Calculated properties

* SmHCl2 (R3m): r²SCAN+rVV10 energy of formation -2.12 eV per atom
* CaRuAl4Si2 (P4/mmm): r2SCAN energy of formation -0.45 eV per atom
* In7Ag5Ca (Imm2): r2SCAN energy of formation -0.17 eV per atom
* α-Sn4Ir: r2SCAN energy of formation -0.17 eV per atom
* GaCoZr (P-62m): r2SCAN energy of formation -0.50 eV per atom
* C6H8Cl2CuN4 (P-1): r²SCAN+rVV10 energy of formation -0.15 eV per atom
* Ni4Ti3Si4 (Immm): r2SCAN energy of formation -0.80 eV per atom
* K2CeMnO4 (P2/m): r²SCAN+U energy of formation -2.46 eV per atom
* PdIrGe2 (Pmc21): r2SCAN energy of formation -0.41 eV per atom
* Ga4CuNiSc2 (Amm2): r2SCAN energy of formation -0.61 eV per atom
* MgLuKTe3 (Cmcm): r²SCAN+rVV10 energy of formation -1.36 eV per atom
* C14H26CoO6 (P-1): r²SCAN+rVV10 energy of formation -0.39 eV per atom
* RuCs2Cl4F2 (I4/mmm): r²SCAN+rVV10 energy of formation -1.95 eV per atom
* Al3Sc4Y2N3 (C2/c): r2SCAN energy of formation -1.28 eV per atom
* CoEuOSe (P63mc): r2SCAN energy of formation -1.83 eV per atom
* AlGa3Rh4Y2 (P-4m2): r2SCAN energy of formation -0.90 eV per atom
* SnCaI (R-3m): r²SCAN+rVV10 energy of formation -1.17 eV per atom
* Al5Ir4Nb (P4/mmm): r2SCAN energy of formation -0.91 eV per atom
* GaCeTe2 (P21/m): r²SCAN+rVV10 energy of formation -1.17 eV per atom
* Ga3Zn4AgSr2 (P-4m2): r2SCAN energy of formation -0.35 eV per atom
* RhPdZnIn (Pmmm): r2SCAN energy of formation -0.53 eV per atom
* Sc2NiBaS4 (Cmcm): r2SCAN energy of formation -1.96 eV per atom
* LiNa3TeO5 (P-1): r2SCAN energy of formation -1.76 eV per atom
* CdCaLi2Cl6 (R3): r2SCAN energy of formation -2.04 eV per atom